First-principles data

Calculations on Cl₅PbY in C2 with r2SCAN+rVV10 yield a total magnetic moment per atom of 0.00 μB/atom.